Computed values

formula & symmetry & system & method & remark & result \\
\hline
Pd3Bi2S2 & C2/m, monoclinic & r2SCAN structure, axes c < b < a & r2SCAN + Boltzmann transport with a constant mean free path & this method missed its lab check; the bands' parts of the mean Hall coefficient nearly cancel, so unequal scattering could change even its sign; so anisotropic that a polycrystal's value can lie far from the mean & ordinary ⟨RH⟩ (295 K, B → 0, orientation average) 1.36 ×10⁻¹⁰ m³/C \\
gas-phase dissociative electron attachment e⁻ + SnMe(SiH3) → Sn(SiH3)⁻ + CH3 & - & - & r2SCAN-D4//ωB97X-D3(BJ) & not checked against measurements & thermochemical threshold at 0 K 0.37 eV \\
amorphous In-Zn oxide (In:Zn = 1:1) & - & O atom (bonded to 2 In and 2 Zn; 3.27 Å from the defect) (the lower in coupling of 2 such) at an O vacancy holding one H (charge +1; as H on metal; the missing O was bonded to 3 In and 1 Zn; nearest metals In at 2.0 Å, In at 2.3 Å, In at 2.5 Å, Zn at 2.6 Å and Zn at 2.6 Å) & HSE06 on r2SCAN geometries & such values missed their lab check; a learned potential made the glass; the sign means little, as η is near 1 & ¹⁷O C_Q 1.83 MHz \\
aqueous-phase reaction between HF and SiH(GeH3)3 forming SiHF(GeH3)2 and GeH4 & - & undissociated molecules at 1 mol/L in pure water, no explicit solvent & PBE0-D3(BJ)/SMD//B3LYP-D4 & checked against only a few measurements; the continuum hydrates HF too weakly & Gibbs free energy change for the reaction at 25 °C -62.7 kJ/mol \\